compound; space group; system; functional; isotropic hyperfine parameter a for ¹⁷O [MHz]; ¹⁷O dipolar hyperfine coupling T (A∥ = a_iso + 2T) [MHz]; quadrupolar coupling constant χ of oxygen-17 [MHz]; N↑ − N↓ in the atom's Voronoi cell [electrons]
alpha-quartz SiO2; P3221; N on O's site next to interstitial F, charge +1, spin 1/2, about C1 symmetry, nucleus: O with 2 Si at 1.58 to 1.63 Å, 2.73 Å from the atom with the most spin; PBEsol on HSE06 geometries; 0.06; -5.71; -5.00; 0.032